Computed values

Task: estimate the optB88-vdW result for Hf5 S4 Zr3 (space group Cm, No. 8) (remark: doubtful: it includes the strain energy of another functional's geometry).
Answer: ΔE_mix vs. P-3m1 Zr2S and P-3m1 Hf2S 0.515 meV/atom